compound & space group & system & functional & remark & result \\
\hline
MgMoO4 & Cmcm & - & r²SCAN+rVV10 & - & hole mass (harmonic mean over directions) 1.347 m_e \\
Cu$_{2}$SiS$_{2}$Se & Imm2 & - & PET-MAD-S 1.6 (machine-learned potential) & - & shear modulus (Hill average) 32.28 GPa; Young's modulus (Hill average) 84.81 GPa; Poisson's ratio (Hill average) 0.314; longitudinal speed of sound in a polycrystal 5.168 km/s; transverse speed of sound in a polycrystal 2.692 km/s; elastic Debye temperature 338.9 K \\
MgP2 & Pna21 & - & PET-OMat-S+D3(BJ) (machine-learned potential) & - & volume 23 Å³/atom \\
Cr$_{3}$Ge & Pm$\bar{3}$n & - & HSE & - & lowest optical phonon at the zone centre (negative if imaginary) 160.0 cm⁻¹ \\
c-HfO$_{2}$ & - & - & r²SCAN & - & lowest optical phonon at the zone centre (negative if imaginary) 238.3 cm⁻¹ \\
MoPt & Pmma & +0.5% uniaxial strain along [001] & PET-MAD-S 1.6 (machine-learned potential) & - & volume 15 Å³/atom \\
Ga$_{2}$AlAsP$_{4}$ & Amm2 & - & GGA-PBEsol & without LO-TO splitting & top optical phonon 448 cm-1 \\
ScAgSn$_{2}$ & P4/mmm & - & rMS-RPBEl & - & density of states within about 0.2 eV of the Fermi level 0.484 states/eV per atom \\